## Nb4Mn3Fe (space group Im-3m)
DFT (r2SCAN) results
density ρ: 8.62 g/cm^3
energy relative to the most stable decomposition products: 75 meV per atom
E_coh: 4.97 eV atom⁻¹
electronic density of states at the Fermi level N(EF): 0.44 per eV per atom

## Nb4N5 (space group Immm)
DFT (r2SCAN) results
density ρ: 7.67 g/cm^3
E_coh: 6.67 eV atom⁻¹
electronic density of states at the Fermi level N(EF): 0.247 per eV per atom

## CsLiSn2 (space group P-1)
r2SCAN+rVV10 results
density ρ: 4.40 g/cm^3
energy relative to the most stable decomposition products: 58 meV per atom
E_coh: 2.68 eV atom⁻¹

## KTa2W2N5 (space group P-6m2)
DFT-PBEsol results
density ρ: 12.58 g/cm^3
energy relative to the most stable decomposition products: -13 meV per atom
electronic density of states at the Fermi level N(EF): 0.06 per eV per atom

## Li2Mg3F8 (space group P43212)
r2SCAN+rVV10 results
density ρ: 2.70 g/cm^3
energy relative to the most stable decomposition products: 126 meV per atom
E_coh: 4.75 eV atom⁻¹

## NaMn11Ge11O32(CO4) (space group P1)
hybrid DFT (HSE06) results
density ρ: 4.73 g/cm^3
energy relative to the most stable decomposition products: 48 meV per atom

## SrY2Ga2O5S2 (space group I4/mmm)
r2SCAN+rVV10 results
density ρ: 5.55 g/cm^3
energy relative to the most stable decomposition products: 105 meV per atom
E_coh: 5.81 eV atom⁻¹

## Mg (space group P-6m2)
r2SCAN+rVV10 results
density ρ: 1.71 g/cm^3
energy relative to the most stable decomposition products: 77 meV per atom
E_coh: 1.74 eV atom⁻¹
electronic density of states at the Fermi level N(EF): 0.38 per eV per atom
lab value: Mg (P63/mmc): density = 1.74 g/cm³ (cast), cohesive energy = 35 kcal/mol (298 K)

## Cs2CaCl4 (space group Pnma)
DFT (r2SCAN) results
density ρ: 2.70 g/cm^3
energy relative to the most stable decomposition products: 124 meV per atom
E_coh: 3.62 eV atom⁻¹

## WMoS4 (space group P-6m2)
DFT (r2SCAN) results
density ρ: 5.93 g/cm^3
energy relative to the most stable decomposition products: 0 meV per atom
E_coh: 5.16 eV atom⁻¹

## Ag2AlBSe4 (space group I-4)
DFT (r2SCAN) results
density ρ: 5.42 g/cm^3
energy relative to the most stable decomposition products: 38 meV per atom
E_coh: 3.63 eV atom⁻¹

## Ti2Os (space group P-3m1)
DFT (r2SCAN) results
density ρ: 10.37 g/cm^3
energy relative to the most stable decomposition products: 63 meV per atom
E_coh: 6.34 eV atom⁻¹
electronic density of states at the Fermi level N(EF): 0.87 per eV per atom

## Ta8Au4N3 (space group P2/m)
DFT (r2SCAN) results
density ρ: 16.61 g/cm^3
energy relative to the most stable decomposition products: 66 meV per atom
E_coh: 6.66 eV atom⁻¹
electronic density of states at the Fermi level N(EF): 0.46 per eV per atom

## MoO3 (molybdic anhydride) (space group P-421c)
r2SCAN+U results
density ρ: 4.48 g/cm^3
energy relative to the most stable decomposition products: -34 meV per atom
lab value: MoO3 (molybdite, Pnma): density = 4.72 g/cm³

## Pd4Be3P (space group I4/mmm)
DFT (r2SCAN) results
density ρ: 7.70 g/cm^3
E_coh: 4.40 eV atom⁻¹
electronic density of states at the Fermi level N(EF): 0.277 per eV per atom

## Ti10Si3B17 (space group Cmcm)
DFT (r2SCAN) results
density ρ: 4.44 g/cm^3
energy relative to the most stable decomposition products: 38 meV per atom
E_coh: 6.53 eV atom⁻¹
electronic density of states at the Fermi level N(EF): 0.16 per eV per atom

## Sn4O5F6 (space group C2/m)
r2SCAN+rVV10 results
density ρ: 5.93 g/cm^3
energy relative to the most stable decomposition products: 51 meV per atom
E_coh: 4.49 eV atom⁻¹

## AlTe (aluminium monotelluride) (space group P63/mmc)
r2SCAN+rVV10 results
density ρ: 4.08 g/cm^3
energy relative to the most stable decomposition products: 3 meV per atom
E_coh: 3.55 eV atom⁻¹

## K28H26O (space group Cm)
r2SCAN+rVV10 results
density ρ: 1.52 g/cm^3
energy relative to the most stable decomposition products: 14 meV per atom
E_coh: 1.97 eV atom⁻¹

## HfAlSi (space group Cmcm)
DFT (r2SCAN) results
density ρ: 7.65 g/cm^3
energy relative to the most stable decomposition products: 88 meV per atom
E_coh: 5.36 eV atom⁻¹
electronic density of states at the Fermi level N(EF): 0.40 per eV per atom

## Al3GeSe2 (space group P3m1)
DFT (r2SCAN) results
density ρ: 3.46 g/cm^3
energy relative to the most stable decomposition products: 126 meV per atom
E_coh: 3.76 eV atom⁻¹
electronic density of states at the Fermi level N(EF): 0.18 per eV per atom

## LiTa3Si6N12 (space group P63/mcm)
DFT (r2SCAN) results
density ρ: 6.23 g/cm^3
energy relative to the most stable decomposition products: 116 meV per atom
E_coh: 6.24 eV atom⁻¹
electronic density of states at the Fermi level N(EF): 0.17 per eV per atom

## Ba3BiO5 (space group P-1)
r2SCAN+rVV10 results
density ρ: 6.77 g/cm^3
energy relative to the most stable decomposition products: 39 meV per atom
E_coh: 4.97 eV atom⁻¹

## Zn3(IO6)(IO3) (space group R3)
DFT (r2SCAN) results
density ρ: 5.58 g/cm^3
energy relative to the most stable decomposition products: 57 meV per atom
E_coh: 3.15 eV atom⁻¹

## Fe2Pd5Pt2 (space group C2/m)
DFT (r2SCAN) results
density ρ: 13.10 g/cm^3
E_coh: 4.73 eV atom⁻¹
electronic density of states at the Fermi level N(EF): 0.65 per eV per atom

## AgV2O6 (space group P-1)
r2SCAN+U results
density ρ: 4.86 g/cm^3
energy relative to the most stable decomposition products: 7 meV per atom

## GdSc30NbTe16S32 (space group P1)
r2SCAN+rVV10 results
density ρ: 3.89 g/cm^3
energy relative to the most stable decomposition products: 46 meV per atom
E_coh: 5.34 eV atom⁻¹

## Hf3Tl2C2 (space group P-3m1)
DFT (r2SCAN) results
density ρ: 12.97 g/cm^3
energy relative to the most stable decomposition products: 63 meV per atom
E_coh: 6.18 eV atom⁻¹
electronic density of states at the Fermi level N(EF): 0.31 per eV per atom

## Ni6RuZn (space group I41/amd)
DFT (r2SCAN) results
density ρ: 9.69 g/cm^3
energy relative to the most stable decomposition products: 63 meV per atom
E_coh: 4.46 eV atom⁻¹
electronic density of states at the Fermi level N(EF): 1.01 per eV per atom

## Ag2InTe3 (space group Imm2)
DFT (r2SCAN) results
density ρ: 5.99 g/cm^3
energy relative to the most stable decomposition products: 47 meV per atom
E_coh: 2.72 eV atom⁻¹
electronic density of states at the Fermi level N(EF): 0.51 per eV per atom

## SnGeTeSe (space group P63mc)
DFT (r2SCAN) results
density ρ: 5.52 g/cm^3
energy relative to the most stable decomposition products: 17 meV per atom
E_coh: 3.22 eV atom⁻¹

## Pa2GeO6 (space group C2/c)
DFT (r2SCAN) results
density ρ: 7.87 g/cm^3
energy relative to the most stable decomposition products: 115 meV per atom
E_coh: 6.92 eV atom⁻¹